We ran DFT-r2SCAN on interstitial Ni in α-Ga2O3 (space group R-3c) (charge +2, 2 unpaired electrons) and found that its d_Ni–O (6 nearest O) is 2.02 angstrom, its Ni–O stretching force constant for the 6 nearest O neighbors is 5.5 eV/Å², its d_Ni–Ga (2 nearest Ga) is 2.31 angstrom and its Ni–Ga stretching force constant for the 2 nearest Ga neighbors is 8.4 eV/Å².